Simulation summary

[DD-PBE0 on HSE06 geometries] monoclinic ZrO2 (space group P21/c), Cl on O's site next to a vacancy of O, charge +2, spin 1/2, on the O site with 3 Zr at a mean 2.09 Å and the O site with 3 Zr at a mean 2.09 Å, about C1 symmetry: net spin on all the Cl atoms = 0.08 electrons, net spin on all the O atoms = 0.27 electrons, net spin on all the Zr atoms = 0.65 electrons
[r²SCAN on HSE06 geometries] β-Ga2O3 (space group C2/m), Cl on O's site next to Fe on Ga's site, charge +1, spin 5/2, on the O site with 3 Ga at a mean 1.91 Å and the Ga site with 6 O at a mean 2.00 Å, about C1 symmetry: net spin on all the Cl atoms = 0.07 electrons, net spin on all the Fe atoms = 4.16 electrons, net spin on all the Ga atoms = 0.04 electrons, net spin on all the O atoms = 0.73 electrons